Computed values

With HSE06, we obtain for Cs2TlAgF6 [Fm-3m] a computed least direct gap of 2.39 eV.

Calculations on monoclinic Ta2InTbO8 [P2] with r2SCAN yield a bulk modulus of 151 GPa.

With r2SCAN, we obtain for monoclinic V5MgH6 [C2/m] a formation energy of -0.19 eV per atom.

With r2SCAN, we obtain for orthorhombic BaAg2SiSe4 [I222] a density of 5.46 g/cm³, an energy above competing phases of -32 meV/atom and a cohesive energy of 3.75 eV/atom. Measurements on BaAg2SiSe4 (tetragonal, I-42m) find a density of 5.631 g/cm³ (calculated from X-ray cell).

With r2SCAN+rVV10, we obtain for tetragonal In4Na3Te8 [P422] a highest vibration at Γ, without the longitudinal shift of 193 cm⁻¹, a lowest optical vibration of 34 cm⁻¹ and a frequency of Na in step with its own copies of 90 cm⁻¹.

Calculations on orthorhombic BPN2 [Pmn21] (temperature: 300, bands: hse06, carriers: holes, doping: 19) with phonons at Γ and the response to a field (r2SCAN) yield a static permittivity, as AMSET was given it of 8.4 and a polar phonon's effective energy of 106 meV.

Calculations on CrB-type PtTh with r2SCAN yield a density of 14.37 g/cm³, an energy above competing phases of -135 meV/atom, a cohesive energy of 7.12 eV/atom and a states at Fermi level of 0.61 per eV per atom.

Calculations on trigonal LuLi3As2 [P-3m1] with r2SCAN yield a density of 5.70 g/cm³, an energy above competing phases of 4 meV/atom and a cohesive energy of 3.58 eV/atom.

With r2SCAN, we obtain for trigonal Ag3Y2La [P-3m1] a resistivity at 300 K of 31.6 μΩ cm.

With r2SCAN+rVV10, we obtain for Tl2PoI6 [Fm-3m] a computed Kane energy of the transition across the least direct gap of 2.82 eV and a computed height of the onset of absorption above the band gap of 0.42 eV.

Calculations on tetragonal CuMgGe [P4/nmm] with PBEsol yield a volume of 16.2 Å³ per atom.

Calculations on orthorhombic FeTl2IF4 [Amm2] with r2SCAN yield an electrons' least distance to the next band, among the states near their edge of 0.22 eV and a holes' least distance to the next band, among the states near their edge of 0.05 eV.